DFT results

zircon-type gadolinium vanadate(100) surface, d_slab = 10.8 Å by r²SCAN -> largest spin moment on one atom 6.931 μB
W-Rh-Sn compound WRh6Sn [P4/mmm, no. 123], neutral missing W atom (v(W)), cell size N_atoms = 32 by v2-sregTM -> density of states within about 0.4 eV of the Fermi level 0.854 states/eV per atom
mercury zinc telluride (Hg3Zn2Te5) [I-4m2, no. 119] by r²SCAN (remark: doubtful: the gap is so narrow that the bands may be inverted) -> hole mass (harmonic mean over directions) 0.060 m_e
calcium copper oxide (CaCuO2) [P4/mmm, no. 123], neutral interstitial F atom (F(i)), 32-atom host supercell, chemical potentials taken from the elemental phases by LDA (remark: doubtful: it includes the strain energy of another functional's geometry) -> defect formation energy -2.13 eV
Sr-Mg-Au-Ag compound SrMgAuAg [R3m, no. 160] by v2-sregTM -> density of states within about 0.2 eV of the Fermi level 0.462 states/eV per atom, mean Fermi velocity 7.413 10⁵ m/s
titanium rhodium arsenide (TiRhAs) [P-62m, no. 189], (10-10) face, d_slab = 16.7 Å by r2SCAN+SOC (remark: doubtful: it includes the strain energy of another functional's geometry) -> surface energy 1.99 J/m²
Ca-Mg-Sc compound Ca4Mg5Sc [P4/mmm, no. 123] by GGA-PBEsol (remark: without LO-TO splitting) -> top optical phonon 230 cm⁻¹
calcium platinum oxide (CaPt2O4) [P4_2/mmc, no. 131] by r²SCAN -> lattice constant a 5.698 Å, lattice constant c 5.679 Å
Si3Ge2Sn [I-4m2, no. 119] by HSE -> calculated widest gap near the Fermi level 0.793 eV, calculated gap between filled and empty levels 0.793 eV
Pd7In, (100) film, about 8 Å thick, with Al for the outermost In by GGA-PBEsol -> work function 5.08 eV
calcium hafnium tantalum nitride (Ca3Hf2TaN6) [C2/m, no. 12], (100) face, d_slab = 13.9 Å by HSE -> calculated band gap 0.00 eV
TiVAl2 [P4/mmm], (110) surface, 9.6 Å film by GGA-PBEsol -> work function 4.20 eV
famatinite Cu3SbS4 [I-42m], Ag substituting for Sb, 1 in 4 by HSE -> density of states within about 0.4 eV of the Fermi level 0.243 states/eV per atom
Gd-Cu-In compound GdCu4In [F-43m, no. 216], Ca on the Gd site (Ca(Gd)), substitution level 1/4 by HSE12s -> calculated gap between filled and empty levels 0.000 eV
Tl2Cu2HfSe4 [C2/m], (010) surface, 3.8 Å film by HISS+SOC -> electron affinity 4.01 eV
Pd-Au-Zn compound Pd4AuZn5 [P4/mmm, no. 123], neutral antisite Zn on the Au sublattice (Zn(Au)), 40-atom host supercell, chemical potentials taken from the elemental phases by r2SCAN+rVV10 (remark: doubtful: it includes the strain energy of another functional's geometry) -> defect formation energy 0.35 eV